Calculated properties

Ir_{Pt} in fct CoPt (with 12.5% iridium) was studied in GGA-PBEsol, where its lattice constant a equals 2.657 Å, its lattice constant c equals 3.654 Å, its mean distance from the doped site to its 12 nearest neighbours equals 2.616 Å and its change in volume per atom equals -0.362 %.
Within vdW-DF-C09, the (10-10) face of Mg5Y in R32, rhombohedral (6.4 Å thick) is found to have a density of states within about 0.2 eV of the Fermi level of 0.816 states/eV per atom.
Within PET-OMat-S (machine-learned potential), Fe5Pt4 in I4/mmm, tetragonal is found to have a volume of 13 Å³/atom.
Cd substituting for Mg in MgTiGa2 in P4/mmm (1 in 8) was studied in r2SCAN+D3(BJ)-ATM, where its density of states within about 0.4 eV of the Fermi level equals 0.378 states/eV per atom.
Within GGA-PBEsol, the (110) surface of SrAg3Ga2 in C2/m (4.1 Å film) is found to have a density of states within about 0.2 eV of the Fermi level of 0.632 states/eV per atom.
Va_{Cr}[0] in V3Cr2Al2 in R-3m, rhombohedral (28-atom supercell) was studied in rVV10, where its density of states within about 0.4 eV of the Fermi level equals 1.076 states/eV per atom, its spin polarisation near the Fermi level equals 2.19 %, its net spin moment of the cell equals 2.941 μB and its largest spin moment on one atom equals 0.879 μB.
Se_{S}[0] in Zn4S2SeTe in Pmm2, orthorhombic (32-atom supercell) was studied in r²SCAN, where its computed widest gap near the Fermi level equals 1.521 eV and its computed gap between filled and empty levels equals 1.521 eV.
The (110) face of Ta5W in P4/mmm, tetragonal (9.2 Å thick) was studied in r²SCAN, where its work function equals 4.9 eV.
The (11-20) surface of Zr2N2Te in P63/mmc (3.7 Å film) was studied in HISS (remark: doubtful: it includes the strain energy of another functional's geometry), where its surface energy equals 1.0 J/m2.
Within optB88-vdW, Ba2Zn3In4Sn in P-4m2, tetragonal is found to have a density of states within about 0.4 eV of the Fermi level of 0.395 states/eV per atom.
O_{H} (12-fold site) in Ba2H3Br in P-3m1, trigonal (with 16.7% oxygen) was studied in GGA-PBEsol, where its net spin moment of the cell equals 0.927 μB and its largest spin moment on one atom equals 0.442 μB.
Within SevenNet-l3i5 (machine-learned potential), Zn substituting for V in V3Co in Pm-3n (1 in 24) is found to have a substitution energy of 0.8 eV.
Within r²SCAN, the (11-20) face of Au2Cu2Sn3Bi in P3m1, trigonal (4.3 Å thick) is found to have a surface energy of 0.6 J/m2.
The (10-11) face of Au3AgSn3 in R-3, rhombohedral (12.9 Å thick) was studied in HSE, where its computed band gap equals 0.0 eV.
The (110) face of TiNb2V in F-43m, cubic (4.5 Å thick) was studied in GGA-PBEsol, where its density of states within about 0.2 eV of the Fermi level equals 1.498 states/eV per atom and its largest spin moment on one atom equals 0.000 μB.
Within BEEF-vdW, AuAg4Ga in Amm2, orthorhombic is found to have a density of states within about 0.4 eV of the Fermi level of 0.267 states/eV per atom.
Cu_{i}[0] in americium oxybromide (AmOBr) in P4/nmm, tetragonal (24-atom supercell) was studied in LDA+U, where its net spin moment of the cell equals 49 μB and its largest spin moment on one atom equals 5.384 μB.
Within PBEsol+DMFT, Fe_{Ni} (site 2 of 4) in Pd3Ni7 in P-6m2, hexagonal (with 14.3% iron) is found to have a largest lasting moment of a d shell in the paramagnet of 2.381 μB and a largest instantaneous moment of a d shell of 2.689 μB.
The (100) face of ZrIrP in Pnma, orthorhombic (16.2 Å thick) was studied in GAM, where its density of states within about 0.2 eV of the Fermi level equals 0.348 states/eV per atom.
Cu2In3Ga in P-4m2 was studied in r2SCAN+D3(BJ)-ATM, where its density of states within about 0.4 eV of the Fermi level equals 0.301 states/eV per atom.
Within r²SCAN, Na_{Hf} (12-fold site) in Hf5Te4 in I4/m, tetragonal (substituted fraction x = 1/15) is found to have a lattice constant a of 10.68 Å, a lattice constant c of 3.860 Å, a mean distance from the doped site to its 12 nearest neighbours of 3.125 Å and a change in volume per atom of 1.018 %.
Ca_{Rh} in Ti2Rh in I4/mmm, tetragonal (substituted fraction x = 1/9) was studied in HSE, where its substitution energy equals 5.6 eV.
Within GGA-PBEsol, NaHClBr in Cm, monoclinic is found to have a lattice constant a of 7.630 Å, a lattice constant b of 4.410 Å and a lattice constant c of 6.601 Å.
A (100) film of BaRuZnP (about 8 Å thick (on the ordered crystal's own axes), with Ni for the outermost Ru) was studied in GGA-PBEsol, where its computed band gap equals 0.0 eV.
In3Ga3P4Sb2 in Cm, monoclinic was studied in r²SCAN, where its computed band gap equals 0.3 eV.
Zn_{Au} (next to 10 Mg) in Mg5Au3 in I4/mcm, tetragonal (with 5.56% zinc) was studied in GGA-PBEsol, where its density of states within about 0.4 eV of the Fermi level equals 0.265 states/eV per atom.
Within HSE06+D3(BJ), Te_{Se} (next to 2 Pd and 1 Sn) in PdSnSe4 in C2/m, monoclinic (substituted fraction x = 1/24) is found to have a substitution energy of 0.1 eV.
V_{Ga}[0] in La4GaSb in C2/c, monoclinic (24-atom host supercell, chemical potentials taken from the elemental phases) was studied in PET-OMAD-S (machine-learned potential), where its formation energy equals 1.9 eV.
The (100) face of AuCu2SiS4 in I-42m, tetragonal (5.4 Å thick) was studied in r²SCAN, where its surface energy equals 0.5 J/m2.
Within vdW-DF3-opt2, Zr substituting for Ta in L12 TaRh3 in Pm-3m (1 in 8) (remark: doubtful: it includes the strain energy of another functional's geometry) is found to have a substitution energy of -0.5 eV.
Within SevenNet-l3i5 (machine-learned potential), the (10-10) face of RuIr2Co2 in P-3m1, trigonal (9.2 Å thick) is found to have a surface energy of 2.6 J/m2.
Within MVS, the (11-20) face of PbSnTe2 in R-3m, rhombohedral (11.2 Å thick) is found to have a computed smallest direct gap of 0.397 eV.